Computed values

crystal, symmetry, theory, birefringence, refractive index
LiBe2F5, C2221, "r2SCAN, of the electrons alone, at long wavelengths", 0.013, 1.332
AgBSe2, I-42d, "r2SCAN, of the electrons alone, at long wavelengths", 0.144, 2.848
RbLaO2, R-3m, "HSE06, of the electrons alone, at long wavelengths", 0.131, 1.835
LiMgSb, Pnma, "r2SCAN, of the electrons alone, at long wavelengths", 0.047, 3.060
Rb2NiP2, Cmcm, "r2SCAN, of the electrons alone, at long wavelengths", 0.788, 2.619
Bi2WO6, Fmm2, "HSE06, of the electrons alone, at long wavelengths", 0.044, 2.250
ZnInSbTe, R3m, "r2SCAN, of the electrons alone, at long wavelengths", 0.058, 3.279
Pb2SnI2Cl4, R-3m, "r2SCAN, of the electrons alone, at long wavelengths", 0.161, 2.219
Na5PS4Br2, Amm2, "r2SCAN, of the electrons alone, at long wavelengths", 0.045, 1.780
BeInPO4, Pna21, "r2SCAN, of the electrons alone, at long wavelengths", 0.301, 2.011
ordered K0.5Li1.5Se, P-3m1, "r2SCAN, of the electrons alone", 0.043, 2.004
Ba3Hg2O5, P-3m1, "r2SCAN, of the electrons alone", 0.221, 1.906